Simulation summary

vacuum-separated Hf0.5Zr0.5O2 (010) slab containing 2 cation planes and constructed from the non-centrosymmetric orthorhombic structure (space group Pca2_1), polarization along the c axis, alternating Hf/Zr layers, bare surfaces; PBEsol on r2SCAN+rVV10 geometries (remark: not checked against measurements; it may have no barrier to the lower form; only metastable); surface energy per unit area (mean of both faces): 1.65 J m-2